Computed values

Q: What does DFT-r2SCAN give for TiPt3SSe7 [Pm]?
A: The mean density of states in a window of roughly ±0.4 eV centred on EF is 0.121 states/eV per atom.

Q: What does DFT-r2SCAN give for Sn substituting for Nb in Nb2O5 [Pbam] (1 in 8)?
A: The net μ_spin per cell is 1 μ_B and the largest local magnetic moment (spin contribution) is 0.639 μ_B.

Task: estimate the PET-OMAD-S (machine-learned potential) result for LiBS2 [I-42d, No. 122].
Answer: heat of formation -0.85 eV/atom

Task: estimate the DFT-PBEsol result for the (0001) surface of rhombohedral Sb [R-3m] (14.7 Å film).
Answer: surface energy γ 0.29 J/m2

Q: What does DFT-PBEsol give for SnGeSi2O8 [Pm, No. 6]?
A: The mean electronic dielectric constant ε∞ is 4.002 and the static refractive index n(0) averaged over directions is 2.001.

Task: estimate the PBE+D3(BJ) result for TaSnSe4 [P2/m].
Answer: mean density of states in a window of roughly ±0.4 eV centred on EF 0.358 states/eV per atom

Q: What does DFT-PBE give for MnPdGe [P-62m]?
A: The mean density of states in a window of roughly ±0.4 eV centred on EF is 0.410 states/eV per atom, the spin polarization near EF is -40.47 % and the largest local magnetic moment (spin contribution) is 3.203 μ_B.

Task: estimate the DFT-PBE result for the (100) surface of HfTiO4 [C2, No. 5] (7.3 Å film).
Answer: IP 7.65 eV

Task: estimate the DFT-PBEsol result for neutral interstitial Li (Li_i) in CuO [P4_2/mmc, No. 131] (32-atom cell).
Answer: largest displacement of a host atom 0.226 Å

Task: estimate the DFT (LDA) result for the neutral W self-interstitial (W_i) in WMo3S8 [Pmm2, No. 25] (24-atom cell).
Answer: theoretical energy gap between occupied and unoccupied states 0.000 eV

Q: What does DFT-PBE give for Al2TaNbO8 [Cm]?
A: The calculated density is 5.229 g/cm^3, the average nearest-neighbor distance ⟨dNN⟩ is 1.877 Å, the a-axis length is 12.26 Å, the b lattice parameter is 3.801 Å, the length of lattice vector c is 6.523 Å and the angle between the a and c axes of the conventional cell is 107.7 degrees.

Task: estimate the DFT (LDA) result for Sb at the Se position (Sb_Se) in Mo2S3Se [Pmm2, No. 25] (1 in 4) (remark: doubtful: the moment doesn't fit the electron count, so bands are partly filled on this k-mesh).
Answer: net μ_spin per cell 0.691 μ_B and largest local magnetic moment (spin contribution) 0.159 μ_B

Q: What does DFT-HSE06 give for a two-dimensional (2D) nanosheet of Hf2Zr2Te5Se3?
A: The theoretical VBM–CBM gap is 0.00 eV.

Task: estimate the DFT-PBEsol result for the (100) surface of Ga2AsCl [Pmn2_1, No. 31] (7.9 Å film) (remark: doubtful: the cells may differ in a second way, such as a distortion that only some of them made, so their differences needn't come from the stated change).
Answer: theoretical VBM–CBM gap 1.22 eV

Task: estimate the DFT (LDA) result for PtNiSi2 [Pmc2_1, No. 26].
Answer: a-axis length 3.425 Å, b lattice parameter 5.751 Å, length of lattice vector c 5.339 Å, calculated density 9.787 g/cm^3, average nearest-neighbor distance ⟨dNN⟩ 2.304 Å and shortest interatomic distance d_min 2.280 Å

Task: estimate the DFT-PBE result for WCu5 [P6_322, No. 182].
Answer: heat of formation 0.34 eV/atom